Computed values

When HfOsP in P-62m (r2SCAN structure) is calculated with PBEsol, the average Fermi velocity is 3.25 ×10⁵ m/s. When water-induced Si–C bond rupture in a low-κ organosilicate modeled as a Si(OH)3-CH3 cluster in aqueous solution (3 additional explicit water molecules, pure water, direct pathway without an adduct, not the lowest path found) is calculated with r2SCAN-D4/SMD//B3LYP-D4 (remark: this method missed its lab check), the activation free energy at 25 °C (largest rise from the reactants or any earlier minimum) is 187.2 kJ mol⁻¹. We ran B2GP-PLYP-D3(BJ)//ωB97X-D3(BJ) on the reaction PtCl(g) → Pt(g) + Cl(g) (remark: not checked against measurements; a ground state's spin is unsure) and found that its bond dissociation energy at 0 K is 3.25 eV. When the amorphous phase of NiAl (generated by melt quenching) is calculated with PBEsol (remark: a learned potential made the glass), the density of states at the Fermi level is 0.44 states/(eV atom) and the energy above the Pm-3m crystal is 0.215 eV/atom. We ran PBEsol ΔSCF on r2SCAN+rVV10 geometries on an In atom (bonded to 3 C and N) of gaseous (3-dimethylaminopropyl)dimethylindium (InMe2(dmp)) (isolated molecule) (remark: its lab check passed, but lacked some of these elements; its calibration, in a metal, may not carry over) and found that its In 3d5/2 core-electron binding energy (CEBE) relative to vacuum after calibration to a single measured line is 449.16 eV. When tetragonal ZrO2 (P42/nmc) doped with nitrogen on 3.12% of the anion sites, charge-balanced by oxygen vacancies on 1.56% of the O sites (epitaxially constrained to the polar phase's +2% biaxially strained (111) plane, in its own most stable orientation, Zr32O61N2 cell) is calculated with r2SCAN (remark: not checked against measurements; the tetragonal cell is distorted, and is tetragonal only on average), the ε_∞ (mean) is 5.08. When the reaction Si-Si + HF → Si-F + H-Si of one molecule with one Si-Si bond in hydrogenated amorphous Si network (H12Si108) in which 10% of the atoms are H (at a 2.37 Å bond chosen as representative, where the Si under attack is bound to 4 Si and the departing Si to 4 Si, the latter's back bonds at 90°, 96° and 116° to the bond) is calculated with r2SCAN+rVV10 (remark: barely checked against measurements; a learned potential made the glass; probably about 0.2 eV too low, to judge by coupled cluster on molecules; the highest of 2 saddles), the activation energy relative to the molecule's lowest-energy state next to the bond is 0.35 eV. We ran detailed balance with unit sticking on RPBE//rev-vdW-DF2 on PF3(ads) on CoAl(110) with Al/Co termination (remark: the same calculation in rev-vdW-DF2 missed its lab check on binding energies) and found that its desorption rate constant at 200 °C, log10(k/s⁻¹) is 3.3, its desorption rate constant at 300 °C, log10(k/s⁻¹) is 5.6 and its desorption rate constant at 400 °C, log10(k/s⁻¹) is 7.1. When the reaction Si-C + NH3 → Si-NH2 + H-C of one molecule with one Si-C bond in a-SiBCN (8 at.% H, Si28B24N54C8H10 supercell) (minimum from a search over such bonds) is calculated with r2SCAN+rVV10 (remark: this method missed its lab check on reaction energies; the glass is a bond-switching model; this glass's gap and easiest reactions may be those of defects; the attacked bond doesn't fully break), the energy of reaction from the separated gas molecule and glass, negative when energetically favored is -2.55 eV. We ran r2SCAN-D4//ωB97X-D3(BJ) on the gas-phase dissociative electron attachment e⁻ + BHEt → BEt + H⁻ (remark: not checked against measurements) and found that its thermodynamic threshold energy at 0 K is 2.85 eV. When an In atom (bonded to 5 O and 1 H; to 6 O without the defect; 1.90 Å from the defect) at interstitial H (charge -1; as H on metal; nearest metals In at 1.9 Å, In at 1.9 Å, Ga at 2.8 Å, Ga at 2.8 Å and Zn at 3.2 Å) in InGaZnO4 in the amorphous phase is calculated with LAK on r2SCAN geometries (remark: such values missed their lab check, which had only other elements; a learned potential made the glass; usually not the lowest form at this charge; includes a lasting rearrangement of the glass), the ¹¹⁵In NQCC (C_Q) is -74 MHz. When the Ir interstitial in β-silicon nitride in P6_3/m, No. 176 (overall spin moment 2 μB when the defect charge is +1, 1 μB when it is 0) is calculated with DD-r2SCAN, the ΔQ in the one-dimensional configuration coordinate diagram (+1/0) is 8.21 amu^½ Å and the maximum atomic displacement between charge states +1 and 0 is 0.57 Å.